First-principles data

Task: estimate the transition-state theory on HSE06-D3(BJ)//r2SCAN+rVV10 result for the reaction O-H* + Ru(EtCp)(dmpd) → O-Ru(dmpd)* + EtCpH (Ru(EtCp)(dmpd) = (2,4-dimethylpentadienyl)(ethylcyclopentadienyl)ruthenium) on amorphous SiO2 with 4.1 OH per 100 Å² of surface (1.45 nm² periodic slab, gas held at 10 Pa) (remark: r2SCAN+rVV10 missed its lab check on sticking probabilities; an approximate top, which may be no true saddle; one patch of a glass that a learned potential made; the saddle may be that of another motion; the slab has a lower form; with estimated vibrations).
Answer: log10(k/s⁻¹) from the adsorbed state at 250 °C -3.0

Task: estimate the HSE06 on r2SCAN geometries result for an O atom (bonded to 2 In and 2 Ga; to 2 In, 1 Ga and 1 Zn without the defect; 3.94 Å from the defect) at an O vacancy holding one H (charge -1; as H on metal; the missing O was bonded to 1 In, 1 Ga and 1 Zn; nearest metals Zn at 1.6 Å, In at 2.0 Å, Ga at 2.5 Å, Zn at 3.1 Å and Zn at 3.5 Å) in amorphous InGaZnO4 (cooled at 270 K/ps) (remark: such values missed their lab check; a learned potential made the glass; it may ionize in a larger cell; metals trap two of the electrons, and in HSE06 such forms are almost never as stable as charge +1; includes a lasting rearrangement of the glass).
Answer: ¹⁷O C_Q 1.39 MHz